Formula & Space group & Case & Functional & Near-Fermi-level density of states (DOS, window half-width ≈ 0.2 eV) [states/eV per atom] \\
\hline
AuV & No. 11 & (010)-oriented surface, 8.2 Å film & DFT-HSE06 & 0.469 \\